SiO<sub>2</sub>/4H-SiC(11-20) interface, Si atom (bonded to 1 O at 1.67 Å and 3 C at 1.81 to 1.92 Å; 1.8 Å from the defect's centre; 0.8 Å into the 4H-SiC from the interface) at a C dangling bond (backed by three Si) (charge -1; 0.8 Å into the 4H-SiC from the interface) in a stack / PBEsol ΔSCF on HSE06 geometries (remark: atoms' shifts narrowly missed their lab check; one small model of the interface; the frozen core made Si's shifts 12% too large in test molecules) / Si 2p XPS chemical shift from the mean binding energy in the defect-free 4H-SiC interior: -0.39 eV / Si 2p ΔBE (initial-state part, ref. mean BE inside 4H-SiC without the defect): -0.68 eV / Si 2p CLS, final-state part (ref. mean line inside defect-free 4H-SiC): 0.29 eV
slab of Al<sub>0.25</sub>Ga<sub>0.75</sub>N with Si<sub>3</sub>N<sub>4</sub>-covered polar faces, Si atom (bonded to 4 N at 1.70 to 1.88 Å; 2.8 Å from the defect's centre; 2.2 Å into the amorphous Si3N4 from the interface at the metal face (0001) of Al0.25Ga0.75N) at an N dangling bond (backed by two Si) (charge 0; spin moment 1 μB; 3.3 Å into the amorphous Si3N4 from the interface at the metal face (0001) of Al0.25Ga0.75N) in a stack / HSE06 ΔSCF (remark: atoms' shifts narrowly missed their lab check; one small model of the interface; the mean of any spin-split line; the frozen core made Si's shifts 12% too large in test molecules) / Si 2p binding energy shift relative to the average inside the defect-free amorphous Si<sub>3</sub>N<sub>4</sub>: 0.19 eV
α-quartz SiO2 (P3221), interstitial O, charge 0, atom: Si with 4 O at 1.61 to 1.62 Å, 4.3 Å from the defect / r2SCAN ΔSCF (remark: such values missed their lab check; the frozen core may make Si's shifts 10 to 20% too large) / Si 2p core-level shift (CLS) referenced to the ideal bulk crystal: 0.10 eV / initial-state component of the silicon 2p XPS chemical shift, referenced to the defect-free host: 0.10 eV / ΔE<sub>B</sub>(Si 2p) due to final-state effects (vs. the pristine host): 0.00 eV
SiO2 on Si(001) under 1.5% biaxial tension, Si atom (bonded to 1 H at 1.49 Å and 4 O at 1.69 to 1.75 Å; bonded to the added H; 4.3 Å into the amorphous SiO2 from the interface) at interstitial H (charge -1; 5.3 Å into the amorphous SiO2 from the interface) in a stack / HSE06 ΔSCF (remark: atoms' shifts narrowly missed their lab check; one small model of the interface; the frozen core made Si's shifts 12% too large in test molecules) / Si 2p BE shift vs. the same atom without the defect: -2.39 eV